DFT results

When the neutral B interstitial (B_i) in Sn4CrSe8 [R-3m, no. 166] (26-atom simulation cell) is calculated with DFT (PBEsol), the D(E) averaged from about 0.4 eV below to about 0.4 eV above EF is 0.303 states/eV per atom, the near-EF spin polarization is 15.37 %, the total spin magnetic moment of the cell is 5.846 Bohr magnetons and the largest single-site spin moment (m_max) is 2.849 Bohr magnetons.

We ran BEEF-vdW on Ni substituting for Zn (6-fold site) in Au6Zn8Sn [R-3] (1 in 16) and found that its D(E) averaged from about 0.4 eV below to about 0.4 eV above EF is 0.318 states/eV per atom.